Calculated properties

cubic double perovskite Ba2UZnO6
functional: PBEsol+U
remark: doubtful
hole effective mass m_h* harmonically averaged over directions: 1.296 m_e

demicheleite-(Br) (bismuth sulfide bromide)
functional: GLLB-SC
hole effective mass m_h* harmonically averaged over directions: 0.922 m_e

Al1 As3 Ga1 In3 P2 in Pm, monoclinic, uniaxial strain ∥ [001]: -2.4%, transverse dimensions constant
functional: PBEsol
hole effective mass m_h* harmonically averaged over directions: 0.107 m_e
strain-induced change in total energy: 5.902 meV per atom
σ_uniaxial (tensile > 0): -3.141 GPa

C6 N6 O3 in P21, monoclinic
functional: r2SCAN+D3(BJ)
remark: doubtful
hole effective mass m_h* harmonically averaged over directions: 7.766 m_e

C5H8NO3PS in P21/c, at 3 GPa
functional: rVV10
remark: doubtful: two programs disagree under rVV10
hole effective mass m_h* harmonically averaged over directions: 3.809 m_e

orthorhombic tin(II) selenide in Pnma, orthorhombic
functional: vdW-DF2
hole effective mass m_h* harmonically averaged over directions: 0.350 m_e
experiment: hole mass 0.15 m_e (orthorhombic, distorted NaCl)

C2H7NS in Cc, monoclinic, at 4.5 gigapascals
functional: r2SCAN+D3(BJ)
hole effective mass m_h* harmonically averaged over directions: 1.310 m_e

Be4 Hg2 S3 Se3 in P3m1, trigonal
functional: TASK
hole effective mass m_h* harmonically averaged over directions: 0.823 m_e

Ca2 P4 Si1 Sn1 in I-4, tetragonal
functional: GLLB-SC
hole effective mass m_h* harmonically averaged over directions: 0.514 m_e

C16H11ClO in P1, triclinic
functional: LDA
hole effective mass m_h* harmonically averaged over directions: 2.732 m_e

AlH3 in R-3c, at 10 GPa
functional: WC
hole effective mass m_h* harmonically averaged over directions: 0.737 m_e

S5 Se2 Te1 Zn8 in P3m1, trigonal
functional: TASK
hole effective mass m_h* harmonically averaged over directions: 0.348 m_e
median optical transition energy: 7.293 eV